gas-phase reaction Mo(MeCp)(CO)2(NO) + Si(NH2)4 → Mo(NH2)(CO)2(NO) + Si(NH2)3(cyclo[C(CH3)CHCHCHCH]), second reactant: a molecular model of an amino group; surface modeled: silicon nitride; transition-state theory with Eckart tunneling on PW6B95-D3(BJ)//ωB97X-D3(BJ) (remark: not checked against measurements; in ωB97M-V at 300 °C it's limited by the products' separation, so only an upper bound; another of the model's groups binds in the highest saddle, which may lie too low); base-10 logarithm of the limiting high-pressure rate constant k∞ in cm³ molecule⁻¹ s⁻¹ at 100 °C -45.7; base-10 logarithm of the limiting high-pressure rate constant k∞ in cm³ molecule⁻¹ s⁻¹ at 200 °C -37.5; base-10 logarithm of the limiting high-pressure rate constant k∞ in cm³ molecule⁻¹ s⁻¹ at 300 °C -32.3; base-10 logarithm of the limiting high-pressure rate constant k∞ in cm³ molecule⁻¹ s⁻¹ at 400 °C -29.6
bimolecular oxidative-addition reaction between RhCl(PF3)(g) and H2O(g) producing RhH(OH)Cl(PF3)(g); ωB97X-D3(BJ) (remark: a species has a lower, rearranged form); internuclear distance R(O-H) of the ruptured bond in the reaction product 2.51 Å; O-H Mayer BO (cleaved bond, product) 0.02; newly formed Rh–O bond distance in the product 1.91 Å; MBO of the newly formed Rh–O bond in the product 0.91; newly formed Rh–H bond distance in the product 1.50 Å; MBO of the newly formed Rh–H bond in the product 0.91
amorphous Ta2O5 with 4.7 OH per 100 Å² of surface, reaction MoCl5 → MoCl4* + Cl* at a full inhibitor layer of aniline (bound by aniline + OH* → C6H6N* + H2O; 3.9 per nm²), 1.27 nm² cell; r²SCAN+rVV10 (remark: not checked against measurements; one patch of a glass that a learned potential made; other bonds change too; the slab has a lower form); reaction energy before product desorption, relative to the separated reactants 0.34 eV
InP (indium phosphide), substitutional gallium on the phosphorus site (Ga_{P}), net spin 3 μB at charge +1 and 2 μB at charge 0; r²SCAN (remark: the same atoms are lower as another defect; the spin is unsure; such values missed their lab check); Franck–Condon shift dFC in charge state +1, from the geometry of charge state 0 0.22 eV; Huang–Rhys factor S for relaxation in charge state +1 from the geometry of charge state 0 15; effective phonon energy ħΩ in charge state +1, along the +1/0 configuration coordinate 13 meV; Franck–Condon shift dFC in charge state 0, from the geometry of charge state +1 0.26 eV; Huang–Rhys factor S for relaxation in charge state 0 from the geometry of charge state +1 15; effective phonon energy ħΩ in charge state 0, along the +1/0 configuration coordinate 15 meV
4H-SiC, substitutional beryllium on the silicon site (Be_{Si}), on the hexagonal site of Si, net spin 2 μB at charge 0 and 1 μB at charge -1; HSE (remark: the spin is unsure; such values missed their lab check); effective phonon energy ħΩ in charge state 0, along the 0/-1 configuration coordinate 47 meV; Franck–Condon shift dFC in charge state -1, from the geometry of charge state 0 0.47 eV; Huang–Rhys factor S for relaxation in charge state -1 from the geometry of charge state 0 5.9; effective phonon energy ħΩ in charge state -1, along the 0/-1 configuration coordinate 74 meV
H-Ge(111) surface with each top Ge atom singly terminated, etch step (*Ge)GeI3 → *GeI + GeI2(g) (GeI2 leaving), 1.25 nm² cell; RPBE//r²SCAN+rVV10 (remark: r2SCAN+rVV10 missed its lab check on desorption); reaction energy E_rxn with the separated products as the final state -0.07 eV; desorption energy E_des of the volatile product -0.13 eV
isolated neutral Ni–La diatomic system, lowest electronic state found, classical scattering by the repulsive part of the potential, Ni striking La at rest, by laboratory energy; scalar-relativistic r²SCAN (remark: not checked against measurements); Sn(E = 142 eV) 240 eV Å²; Sn(E = 427 eV) 478 eV Å²; Sn(E = 1423 eV) 922 eV Å²; Sn(E = 4268 eV) 1480 eV Å²
a-MgSiO3, reaction Si-O + NH3 → Si-NH2 + H-O of one molecule with one Si-O bond, at one 1.61 Å bond picked as typical, with the attacked Si bonded to 4 O, and the leaving O to 1 Si and 3 Mg at angles of 82°, 99° and 113° to the bond; rev-vdW-DF2 on r²SCAN+rVV10 geometries (remark: barely checked against measurements; a learned potential made the glass; other bonds change too; probably about 0.2 eV too low, to judge by coupled cluster on molecules; the search is unsure in glasses with a metal; includes the molecule's move from another atom, where it may react more easily; the attacked bond doesn't fully break); transition-state energy above the molecule's lowest state beside the bond 1.41 eV
freestanding ZnO thin film with (10-10) orientation and 6 cation layers derived from the wurtzite structure (P63mc), 2×1 cell, with 3 HF taken up on each face per 34 Å² cell; one-shot HSE06 on r²SCAN+rVV10 orbitals and geometries (remark: not checked against measurements; sensitive to the arrangement of H); ionisation energy change ΔIE from the bare film (bulk band-edge reference, two-face average) 0.15 eV
hydroxyl-terminated α-Al2O3(0001) at a bridging OH coverage of 15.3 nm⁻², C atom (in C10H24MoN3; bonded to 3 H and N; one of 2 alike) of the adsorbed product of the step O-H* + Mo(NtBu)2(NMe2)2 → O-Mo(NtBu)2(NMe2)* + HNMe2, coverage 0.73 per nm²; PBEsol ΔSCF on r²SCAN+rVV10 geometries (remark: not checked against measurements; the product may have lower forms); core-level C 1s binding-energy shift (relative to C bonded to 3 H and N in gaseous Mo(NtBu)2(NMe2)2) -0.49 eV
the reaction Si2H6* → 2 SiH3* on Mo(110) precovered with 8.0 O per nm², 1.12 nm² cell; harmonic transition-state theory on rev-vdW-DF2 (remark: this method missed its lab check on clean surfaces' barriers; the layer rearranges into a higher form than its reference, and a lower one may exist; an adsorbed state may be short-lived); log10 of the reverse rate coefficient in s⁻¹ per surface site at 300 °C, for unit coverages of the reacting species 4.3
gaseous Rh(SiH2Cl)Cl2(CO); ωB97X-D3(BJ); dipole moment 2.08 D
o-HfO2 in #29, hafnium–oxygen divacancy (V_{Hf}–V_{O}), charge -1, spin 1/2, on the O site with 3 Hf at a mean 2.10 Å, about C1 symmetry, nucleus: O with 3 Hf at 2.09 to 2.10 Å, 2.71 Å from the atom with the most spin; HSE (remark: this charge is never the stable one; the electron may be partly the host's own); principal component of A(¹⁷O) with the smallest absolute value -1.59 MHz; ¹⁷O principal hyperfine coupling constant (middle by magnitude) -1.85 MHz; largest-magnitude principal value of the ¹⁷O hyperfine tensor -12.5 MHz; core-polarisation term of the isotropic ¹⁷O HFCC 2.81 MHz
amorphous Si3N4 with 4.3×10¹⁴ cm⁻² NH2 and 4.3×10¹⁴ cm⁻² NH, FC6H4NH2 adsorbed, 1.16 nm² cell; rev-vdW-DF2//r²SCAN+rVV10 (remark: not checked against measurements; one patch of a glass that a learned potential made; the reference surface relaxed to a lower form; the slab has a lower form); ΔE_ads for the molecularly adsorbed state (negative = stable) -0.84 eV
oxygen vacancy near the GeO2/Ge(001) interface, 4.9 Å into the amorphous GeO2 from interface 2, at a site bonded to 2 Ge; HSE (remark: one site in one model; one charge is only metastable; not converged with the cell's size; this method missed its lab check); thermodynamic transition level ε(+2/0) relative to the valence band maximum of amorphous GeO2 3.28 eV; EC − Et (+2/0, a-GeO2) 1.91 eV; ε(+1/0) − E_VBM, Ge -0.05 eV; CTL (+1/0) depth below the Ge CBM 0.71 eV; thermodynamic transition level ε(+1/0) relative to the valence band maximum of amorphous GeO2 3.26 eV; EC − Et (+1/0, a-GeO2) 1.92 eV
methylated amorphous SiO2 with 2.8 × 10¹⁴ Si-CH3/cm² and 1.4 × 10¹⁴ OH/cm² (SiOCH model), chlorotrimethylsilane adsorbed, 1.45 nm² cell, gas at 10 Pa; transition-state theory on HSE06-D3(BJ)//r²SCAN+rVV10 (remark: not checked against measurements; one patch of a glass that a learned potential made; the slab may have a lower form); lg θeq for molecular adsorption at 250 °C, with no reactions considered -6.0
Y-doped rocksalt Al0.67Sc0.33N with 8.33% of the cation sites substituted, stress-free, one quasi-random Al28Sc16Y4N48 cell; GGA-PBEsol (remark: not checked against measurements); a lattice parameter 4.295 Å
Si on the Mo site at the (114)[1-10] symmetric tilt grain boundary in C11b MoSi2, substituting for Mo 1.3 Å from the boundary plane, one antisite atom per 0.81 nm²; r²SCAN (remark: not checked against measurements; the antisite atom relaxes over 1 Å off that site); energy of the segregated solute minus that of the solute on a substitutional site in bulk MoSi2 -2.12 eV
one added water molecule (whole or as two hydroxyls) in amorphous In-Ga-Zn oxide (In:Ga:Zn = 3:1:1), at a site beside a void where it rests at charge 0 as two hydroxyls, with O bonded to Ga at 1.89 Å, In at 2.23 Å, and O bonded to Ga at 1.97 Å, In at 2.23 Å, Fermi level at the conduction band minimum, against water vapour; HISS (remark: a learned potential made the glass; not checked against measurements, and a related check on crystals missed; without dispersion; one site in one model); E^f (q = 0) -0.89 eV
a-InGaZnO (In:Ga:Zn = 2:1:2), O atom (bonded to 1 Ga and 3 Zn at 1.94 to 2.07 Å), defect-free, quenched sample 3; r²SCAN with semicore states (remark: such values missed their lab check; a learned potential made the glass); oxygen-17 quadrupolar coupling C_Q -1.67 MHz
bare Ru(0001), 3-hexyne adsorbed, 1.01 nm² cell, gas at 10 Pa; transition-state theory on r²SCAN+rVV10; lg θeq for molecular adsorption at 250 °C, with no reactions considered 0.0
amorphous ternary oxide containing indium and zinc in a mole ratio of 1 to 1, Zn atom (bonded to 4 O; 2.49 Å from the defect) at interstitial H (charge -1; as a hydroxyl; nearest metals Zn at 2.4 Å, Zn at 2.4 Å, Zn at 2.5 Å, In at 2.7 Å and In at 3.0 Å); r²SCAN (remark: such values missed their lab check; a learned potential made the glass; it may ionize in a larger cell; metals trap two of the electrons, and in HSE06 such forms are almost never as stable as charge +1); QCC C_Q for Zn-67 17.8 MHz; asymmetry parameter of the nuclear quadrupole interaction 0.81
a-InGaZnO (In:Ga:Zn = 4:2:3), O atom (bonded to 2 In and 1 Ga at 2.03 to 2.16 Å), defect-free, quenched sample 2; LAK on r²SCAN geometries (remark: such values missed their lab check; a learned potential made the glass); oxygen-17 quadrupolar coupling C_Q 3.91 MHz
wurtzite GaN in P63mc, interstitial Mo, net spin 3 μB at charge +3 and 2 μB at charge +2; DD-r²SCAN (remark: such values missed their lab check); emission FWHM at 0 K for electron capture in charge state +3 0.41 eV; PL band width W(0 K) for hole capture by the +2 state 0.42 eV
dissociative electron attachment to gas-phase POCl2 yielding Cl⁻ and POCl; B2GP-PLYP-D3(BJ)//ωB97X-D3(BJ) (remark: not checked against measurements); minimum energy thermochemically required for the reaction at 0 K -1.92 eV
Ir6 cluster adsorbed on clean RuO2(110), lowest form found, unreacted with the surface; RPBE (remark: the same calculation in r2SCAN+rVV10 missed its lab check; the slab's magnetism may be an artefact); formation energy per metal atom (reference: bulk metal) 1.51 eV; per-atom atomisation energy of the adsorbed cluster into gas-phase atoms, leaving the clean slab 5.02 eV; fragmentation energy, N → 3 + 3 atoms, both fragments adsorbed 4.39 eV
bare (010) surface of NiSi (space group Pnma, b < a and b < c), reacted HBr (split into Br (on Si) and H (on Si)), coverage 0.89 per nm²; r²SCAN on r²SCAN+rVV10 geometries (remark: the thin slab distorts; the surface is metastable, as it has a lower form; other products may be lower); adsorbate-modified work function 4.94 eV
freestanding (010)-oriented ZrO2 thin film 6 cation layers thick, cut from the ferroelectric orthorhombic Pca2_1 phase, polar axis c, 2×1 cell, bare; r²SCAN+rVV10 (remark: not checked against measurements; the k-mesh can miss a band edge); electron affinity measured from the bulk EC to the mean of the two surface vacuum levels 3.90 eV
H/Si(100)-(2×1) at one H per dimer atom, reaction Si(nPr)(OMe)3 → Si(nPr)(OMe)2* + OMe* (opening one of the surface's Si-Si bonds; Si(nPr)(OMe)3 = trimethoxy(propyl)silane), 1.18 nm² cell; optB88-vdW//r²SCAN+rVV10 (remark: not checked against measurements); reaction energy before product desorption, relative to the separated reactants -0.25 eV
InGaZnO4 quenched into the amorphous state at 270 K ps⁻¹, O atom (bonded to 2 In and 2 Ga at 1.83 to 2.26 Å), defect-free, quenched sample 1; r²SCAN (remark: such values missed their lab check; a learned potential made the glass; the sign means little, as η is near 1); oxygen-17 quadrupolar coupling C_Q 2.45 MHz; asymmetry parameter of the nuclear quadrupole interaction 0.97
Al3Ti intermetallic in #139, random substitution of titanium by aluminum, D022 structure, 12.0 per 100 lattice sites, or 48% of the Ti sites; r²SCAN on PBEsol geometries (remark: a cell changed shape, which a film might not allow); approx. Ti share of PDOS(EF) 66 %; approx. Al share of PDOS(EF) 34 %
bare Cu(111), reaction RuO4 → RuO3* + O* at a full inhibitor layer of hexafluoroacetylacetone (enol) (bound by Hhfac → C5HO2F6* + ½ H2; 2.7 per nm²), less one molecule per cell,, 1.48 nm² cell, gas at 10 Pa; transition-state theory on rev-vdW-DF2//r²SCAN+rVV10 (remark: not checked against measurements; an unconfirmed saddle; the inhibitors move aside, over an unknown barrier; the product can fall back, so it assumes a further step that takes 1 s; with estimated vibrations); lg(r_net / s⁻¹) per site, competing pathways excluded, T = 150 °C -6.0; lg(r_net / s⁻¹) per site, competing pathways excluded, T = 250 °C -4.7; lg(r_net / s⁻¹) per site, competing pathways excluded, T = 350 °C -3.8